DFT results

- 1T-ZrS2, N_S, growth conditions most conducive to defect formation: r2SCAN+rVV10 with HSE06 band edges defect formation energy at the valence band maximum (q = +1) 2.20 eV, defect formation energy at the valence band maximum (q = 0) 2.08 eV, defect formation energy at the valence band maximum (q = -1) 2.10 eV